DFT results

According to r²SCAN, heavily tin-doped GaAs (F-43m, 1.4×10²¹ dopant atoms/cm³ on 6.25% of the arsenic sites) (periodic neutral impurities, r2SCAN lattice of the undoped host, spin-orbit coupling neglected) (remark: not checked against measurements) has a spectral weight kept by the unfolded band (at the Fermi surface) of 60 %, a share of the band on Sn (at the Fermi surface) of 18 % and a share of the band on the replaced atom before doping (at the Fermi surface) of 4.5 %.

At the TASK on r2SCAN geometries level, heavily silicon-doped GaP (F-43m, 1.5×10²¹ dopant atoms/cm³ on 6.25% of the phosphorus sites) (periodic neutral impurities, r2SCAN lattice of the undoped host, spin-orbit coupling neglected) (remark: not checked against measurements) shows a spectral weight kept by the unfolded band (at the Fermi surface) of 69 %, a share of the band on Si (at the Fermi surface) of 10 % and a share of the band on the replaced atom before doping (at the Fermi surface) of 4.6 %.